Within DFT-PBEsol, a (100) film of Ba2TiSe4 (about 7 Å thick (on the ordered crystal's own axes), with S for the outermost Se) (remark: doubtful: the smearing may have much effect on the result) is found to have a conduction band minimum below the vacuum level of 4.1 eV.